Computed values

[DFT-r2SCAN] TaFe4Ir (F-43m): average QTAIM atomic volume of Ta = 13.6 Å3, average QTAIM atomic volume of Fe = 11.1 Å3, average QTAIM atomic volume of Ir = 19.6 Å3
[DFT-r2SCAN] SrPd2Ge (R-3m): average QTAIM atomic volume of Sr = 20.0 Å3, average QTAIM atomic volume of Pd = 23.1 Å3, average QTAIM atomic volume of Ge = 21.2 Å3
[DFT-r2SCAN] NdCo2As2 (I4/mmm): average QTAIM atomic volume of Nd = 19.0 Å3, average QTAIM atomic volume of Co = 12.5 Å3, average QTAIM atomic volume of As = 19.2 Å3
[r2SCAN+rVV10] C16H22O14P4Pr2 (P-1): average QTAIM atomic volume of Pr = 17.1 Å3, average QTAIM atomic volume of H = 5.0 Å3, average QTAIM atomic volume of C = 10.5 Å3, average QTAIM atomic volume of P = 3.5 Å3, average QTAIM atomic volume of O = 17.3 Å3
[DFT-r2SCAN] SrPd2As2 (P4/nmm): average QTAIM atomic volume of Sr = 18.2 Å3, average QTAIM atomic volume of Pd = 19.9 Å3, average QTAIM atomic volume of As = 20.9 Å3
[DFT-r2SCAN] CaYMgAl (F-43m): average QTAIM atomic volume of Ca = 15.2 Å3, average QTAIM atomic volume of Y = 21.8 Å3, average QTAIM atomic volume of Mg = 23.8 Å3, average QTAIM atomic volume of Al = 43.9 Å3
[DFT-r2SCAN] NaLi2AlH6 (R3): average QTAIM atomic volume of Na = 9.1 Å3, average QTAIM atomic volume of Li = 3.6 Å3, average QTAIM atomic volume of Al = 4.6 Å3, average QTAIM atomic volume of H = 12.3 Å3
[DFT-r2SCAN] MgV4AlC2 (P-6m2): average QTAIM atomic volume of Mg = 7.0 Å3, average QTAIM atomic volume of V = 13.3 Å3, average QTAIM atomic volume of Al = 17.2 Å3, average QTAIM atomic volume of C = 10.8 Å3
[DFT-r2SCAN] LaNbRu2 (P4/mmm): average QTAIM atomic volume of La = 20.4 Å3, average QTAIM atomic volume of Nb = 13.1 Å3, average QTAIM atomic volume of Ru = 20.8 Å3
[DFT-r2SCAN] Pt5Bi2 (C2/c): average QTAIM atomic volume of Pt = 19.3 Å3, average QTAIM atomic volume of Bi = 20.8 Å3
[DFT-r2SCAN] NaAg2AlF6 (R-3): average QTAIM atomic volume of Na = 7.4 Å3, average QTAIM atomic volume of Ag = 18.6 Å3, average QTAIM atomic volume of Al = 3.0 Å3, average QTAIM atomic volume of F = 12.7 Å3
[DFT-r2SCAN] Pd5CuZn6 (Cmmm): average QTAIM atomic volume of Pd = 16.7 Å3, average QTAIM atomic volume of Cu = 12.7 Å3, average QTAIM atomic volume of Zn = 11.5 Å3